Calculations on the ligand transfer F* + Al(C2H5)3 → C2H5* + AlF(C2H5)2, which hands C2H5 to a top Sc atom (originally bonded to 5 F) on five-coordinate site of ScF₃(100) (1.62 nm² slab cell) with RPBE//r²SCAN+rVV10 (remark: not checked against measurements; the product has a lower form) yield a net reaction energy including product desorption, relative to the separated reactants of 1.42 eV and a desorption energy of the gaseous reaction product of 0.56 eV.
With ωB97M-V//r²SCAN+rVV10 with a CCSD(T) cluster correction, we obtain for the etch step (*O)2SiF(OH) + HF(g) + NH3(g) → (*O)SiF2(OH) + *OH + NH3(g) (HF breaking the Si-O back bond, with NH3 as the proton's relay) on α-quartz SiO₂(0001) with a geminal silanol density of 9.7 × 10^14 OH/cm² (1.44 nm² slab cell) (remark: not checked against measurements) a net reaction energy including product desorption, relative to the separated reactants of -0.29 eV, an energy of reaction from the isolated reactants to the adsorbed products, without desorption of -0.32 eV and a desorption energy of the gaseous reaction product of 0.03 eV.
Calculations on the elementary step *SiBrI → *SiI + *Br over Sc/Si-terminated ScSi(010) (lattice parameters ordered c < a < b) with optB88-vdW//rev-vdW-DF2 (remark: not checked against measurements) yield an energy of reaction with all species adsorbed separately of -1.72 eV.
With rev-vdW-DF2, we obtain for hydrogen loss from adsorbed SiH₂I₂ (SiH₂I₂* → SiHI₂* + H*) on the Si-terminated C54-TiSi₂(111) slab carrying 4.4 preadsorbed CH₃CH(CH₃)O/nm² (slab cell with a surface area of 1.36 nm²) (remark: not checked against measurements; the surface itself rearranges; the layer rearranges into a lower form than its reference; an adsorbed state may be short-lived; the layer rearranges into a higher form than its reference, and a lower one may exist; the layer has a lower arrangement that the search missed; the search may have missed a lower arrangement of the layer) an energy of reaction with all species adsorbed separately of 0.61 eV.
With RPBE//rev-vdW-DF2, we obtain for the reaction Co(tmeda)Cl* + Al(C2H5)3Cl* → Co(tmeda)(C2H5)Cl* + Al(C2H5)2Cl* on Al/Co-terminated CoAl(110) (tmeda: tetramethylethylenediamine) (remark: this method puts whole depositions too far uphill; the program warned about an electronic state) an energy of reaction with all species adsorbed separately of 0.16 eV.
Calculations on the reaction La-O + H2 → La-H + H-O of one molecule with one La-O bond in amorphous La2O3 (mean over 3 typical bonds) with rev-vdW-DF2 on r²SCAN+rVV10 geometries (remark: the same calculation in r2SCAN+rVV10 missed its lab check on reaction energies; a learned potential made the glass; the search is unsure in glasses with a metal; many such bonds gave no path; at some sites the attacked bond doesn't fully break; the product is barely a minimum; at some sites it includes a lasting rearrangement of the glass) yield an overall reaction energy from the free gas molecule and guest-free glass to the product (negative if downhill) of 0.71 eV.
Calculations on the splitting of SiF₂N(CH₃)₂* into N(CH₃)₂* and SiF₂* on the silicon-terminated (021) face of ZrSi₂ (c the shortest axis, b the longest) with rev-vdW-DF2 (remark: not checked against measurements) yield an energy of reaction with all species adsorbed separately of -0.44 eV.
With optB88-vdW//rev-vdW-DF2, we obtain for the decomposition of surface-bound CH₃N(CH)CH₂ to surface-bound CH₃N(CH)CH and hydrogen adatom on Pt(111) (remark: not checked against measurements) an energy of reaction with all species adsorbed separately of 0.13 eV.